Calculated properties

According to PBEsol, ordered ScSbSe0.75S0.25 (I4mm, no. 107) has an excess enthalpy over a mechanical mixture of P4/nmm ScSbS and P4/nmm ScSbSe of 5.606 meV per atom.